Task: estimate the RPBE on rescaled r²SCAN geometries result for cleavage along a (100) plane doped with Si at N sites in TiN in Fm-3m, #225 (Si at 2.79 atoms per nm² = 1 per 4 primitive cells of the plane, no net charge, fracture between atomic planes spaced 2.12 Å, Ti+N-terminated on both sides) (remark: not checked against measurements).
Answer: W_sep(with Si) − W_sep(pure) per Si atom for rigid cleavage -1.15 eV, ideal cleavage strength (rigid separation, estimated at the opening where the r2SCAN stress peaks) 22.0 GPa and relative shift of the maximum traction from the pure-crystal value, estimated at the opening of maximum traction in r2SCAN -18.4 %

Task: estimate the HSE06 on r²SCAN geometries result for an O atom (bonded to 2 Ga and 1 Zn; to 1 In, 2 Ga and 1 Zn without the defect; 2.90 Å from the defect) at an O vacancy holding two H (charge 0; as two H on metals; the missing O was bonded to 2 In and 1 Zn; nearest metals Zn at 2.0 Å, In at 2.1 Å, Zn at 2.9 Å, In at 3.1 Å and Zn at 3.4 Å) in amorphous oxide with a metal composition of In:Ga:Zn = 2:1:2 (remark: such values missed their lab check; a learned potential made the glass; includes a lasting rearrangement of the glass).
Answer: oxygen-17 quadrupolar coupling C_Q -3.63 MHz

Task: estimate the GGA-PBEsol result for the band of the rock of CH2 bonded to C and two Ru (one mode per cell) at the reacting site after the step ZnEt2 → ZnEt* + Et* on Ru(0001) + 1/4 ML O (hcp hollows, 2×2) (A_cell = 1.0 nm²) (remark: not checked against measurements; the product may have lower forms).
Answer: IR band intensity per simulation cell (electric field along the surface normal) 0.0 km/mol

Task: estimate the optB88-vdW//rev-vdW-DF2 result for the reaction Al(acac)Cl2* → Al(acac)Cl* + Cl* on Al-terminated Ni2Al3(10-11) (acac: acetylacetonate) (remark: this method puts whole depositions too far uphill).
Answer: reaction energy relative to isolated adsorbed species, without coadsorbate interactions -0.32 eV

Q: What does TASK give for the S_O substitutional defect near the interface of amorphous HfO2 on 1L MoS2 (distance to interface 2 = 1.4 Å, in a-HfO2, Hf coordination number 4) (remark: one site in one model; shallow levels aren't counted; includes a wider rearrangement of the stack)?
A: The energetically favored charge state with E_F at the top of the valence band of monolayer MoS2 is 2 e and the energetically most favourable defect charge with the Fermi level at the CB edge of a single MoS2 layer is 0.00 e.

Q: What does r²SCAN give for yttrium on the aluminum site paired with gallium on the aluminum site (Y_Al–Ga_Al) in alpha-Al2O3 in R-3c, #167 (lowest-energy configuration for each charge state) (remark: the supercell may bias an open shell's anisotropy; not checked against measurements)?
A: The formation energy shift per percent of tensile biaxial (001) strain, q = +1, at E_F = E_V is -433 meV/%, the strain derivative of the defect formation energy for uniaxial stress along [100] (tensile strain positive), charge state +1, E_F at the VBM, minimum over defect orientations is -175 meV/% and the max. dE_f/dε over orientations (uniaxial stress ∥ [100], tensile ε > 0, q = +1, E_F = E_VBM) is -133 meV/%.

Task: estimate the HSE06 ΔSCF on r²SCAN geometries result for an In atom (with a share of the trapped electrons; neighbours O at 2.14, 2.20 and 2.38 Å; nearest metal In at 3.33 Å; 2.53 Å from the defect) at interstitial H (charge -1; as a hydroxyl; nearest metals Ga at 2.4 Å, In at 2.5 Å, In at 2.7 Å, In at 2.9 Å and In at 3.0 Å) in non-crystalline In-Ga oxide of metal composition In:Ga = 2:1 (remark: not checked against measurements; a learned potential made the glass; the structure isn't a minimum in HSE06; it may ionize in a larger cell; metals trap two of the electrons, and in HSE06 such forms are almost never as stable as charge +1; without the cell's charged background, about 0.2 eV higher per unit of positive charge).
Answer: E_B(In 3d) − ⟨E_B(In 3d, defect-free film)⟩ -1.34 eV

Q: What does HSE06 ΔSCF on r²SCAN+rVV10 geometries give for a surface Ga atom (bonded to 5 O, and to O of the adsorbate; 1.8 Å below the adsorbate-free surface's top heavy atom) beside the adsorbed product of the step O-GaMe2* + O3 → O-GaMe(OOOMe)* (earlier: GaMe3 binds at O-H and loses Me as CH4) on hydroxylated (010) surface of β-Ga2O3 with OH densities of 5.8 nm⁻² (terminal) and 5.8 nm⁻² (bridging) (surface concentration Γ = 0.73 nm⁻²) (remark: its lab check passed, but had no case like this; the product may have lower forms)?
A: The E_B(Ga 2p3/2) − E_B(substrate Ga 2p3/2) is -0.15 eV.

Task: estimate the DD-r²SCAN result for substitutional palladium (Pd_C) in C in Fd-3m, #227 (net magnetization 1 μB (q = +1), 2 μB (q = 0)) (remark: the spin is unsure; such values missed their lab check).
Answer: free-to-bound emission linewidth at 0 K (electron capture in charge state +1) 0.19 eV

Task: estimate the HSE06 on r²SCAN geometries result for MgZnO2 (Pmc21) with Si on 6.25% of the Zn sites (1.3×10²¹ cm⁻³) (ordered alloy, periodic array of neutral dopants, at the undoped r2SCAN lattice, no spin-orbit coupling) (remark: not checked against measurements).
Answer: free-electron count per dopant 2 and calculated energy gap of the pure host crystal 3.844 eV

Task: estimate the transition-state theory on r²SCAN+rVV10 result for an adsorbed Mn monomer on compressively strained Ta(110) (1.5%, biaxial) (remark: not checked against measurements).
Answer: single-path hopping rate in the most favourable direction at 25 °C 1.3e+08 s⁻¹, single-path hopping rate in the most favourable direction at 100 °C 9.5e+08 s⁻¹, single-path hopping rate in the most favourable direction at 250 °C 9.1e+09 s⁻¹ and single-path hopping rate in the most favourable direction at 400 °C 3.2e+10 s⁻¹

Task: estimate the r²SCAN result for an O atom (bonded to 2 In and 2 Zn; 3.20 Å from the defect) at an O vacancy with one H 2.6 Å away (charge -1; as H on metal; the missing O was bonded to 2 In and 2 Zn; the metals nearest to the vacant site are Zn at 1.6 Å, In at 1.9 Å, In at 2.1 Å, Zn at 2.5 Å and Zn at 3.5 Å) in amorphous oxide with a metal composition of In:Ga:Zn = 2:1:1 (remark: not checked against measurements; a learned potential made the glass; metals trap two of the electrons, and in HSE06 such forms are almost never as stable as charge +1; without the cell's charged background, about 0.2 eV higher per unit of positive charge; with the core hole its sign may differ).
Answer: initial-state ΔBE(O 1s) vs. the O mean in the defect-free film 0.29 eV and O 1s binding energy shift without final-state effects, relative to the same atom in the absence of the defect 0.07 eV